Simulation summary

Compound  Space group  Method  Computed VBM–CBM gap [eV]
Ta2CSi  #25  DFT (r2SCAN)  0.00